Simulation summary

Q: What does PBEsol ΔSCF on r2SCAN+rVV10 geometries give for an N atom (in a molecule with no bond to the surface; bonded to 2 C; accepting an H bond from O) of intact adsorbed imidazole on a-SiO2 functionalized with OH at 4.1 groups/nm² (areal coverage of 0.69 per square nanometer) (remark: not checked against measurements; one small patch, and a learned potential made the glass; the surface is metastable, as it has a lower form)?
A: The core-level N 1s binding-energy shift (relative to N bonded to 2 C in gaseous imidazole) is 0.24 eV.